Calculated properties

| compound | space group | case | functional | remark | result |
|---|---|---|---|---|---|
| Sc2HfIr2 | P-3m1 | - | LAK | doubtful: it includes the strain energy of another functional's geometry | formation energy -0.99 eV/atom |
| InGaAl2N4 | R-3m | at 10 GPa | PBEsol | - | atomic volume 9.3 Å3/atom |
| Pb3Sn2SeTe4 | R3m | - | HSE06 | - | calculated direct gap Eg,dir 0.532 eV; hole conductivity effective mass (directional harmonic mean) 0.092 m0 |
| Mn2Co3RuSn2 | Fmmm | - | MACE-MPA-0 (machine-learned potential) | - | atomic volume 14.1 Å3/atom |
| Ta4CoSi | I422 | - | PBEsol | - | density of states N(E) averaged over approximately EF ± 0.2 eV 0.884 states/eV per atom; polycrystalline shear modulus in the Voigt-Reuss-Hill approximation 105.0 GPa; VRH Young's modulus 274.0 GPa; single-crystal elastic constant C11 356.2 GPa; single-crystal elastic constant C12 192.2 GPa; single-crystal elastic constant C13 158.8 GPa |
| PdSbAs | Pmn21 | (001) biaxial strain, ε = +1.6% | r2SCAN | - | density of states N(E) averaged over approximately EF ± 0.2 eV 0.360 states/eV per atom; strain energy 6.496 meV/atom; mean biaxial stress (tension positive) 3.014 GPa |
| CrCuAl | P4/nmm | - | HSE06 | - | atomic volume 12.4 Å3/atom |
| Fe2CoPtNi2 | P4mm | (110) biaxial strain, ε = -1.6% | HISS | doubtful: it relaxed to a cell whose proportions differ from the given one's by over 8% | net magnetic moment μ 1.80 μB per atom |